DFT results

crystal & space group & method & r2SCAN valence-band split-off energy [eV] & VBM spin splitting (r2SCAN) [meV] & Rashba spin-orbit coupling strength at the top of the valence band in r2SCAN [eV Å] & r2SCAN spin splitting at the conduction band minimum [meV] & r2SCAN Rashba coefficient α_R at the CBM [eV Å] \\
\hline
ZnInGaTe4 & I-4 & r2SCAN with spin-orbit coupling & 0.821 & 0.000 & 0.14 & 9 & 0.29 \\